Computed values

Compound & Symmetry & System & Theory & Calculated band gap [eV] \\
\hline
AsAuF6 & Fm-3m & - & hybrid DFT (HSE06) & 2.18 \\
Cu$_2$ZnCdGa$_2$S$_6$ & P1 & +2.4% biaxial strain in the (001) plane & GW (G₀W₀@PBE) & 0.87 \\
C4H6Se4 & P21/c & on the lattice of C4H6S4 & HSE06+D3(BJ) & 0.91 \\
AuAg$_2$SnBi & P3m1 & on the lattice of AuIn2SnBi & DFT (r2SCAN) & 0.00 \\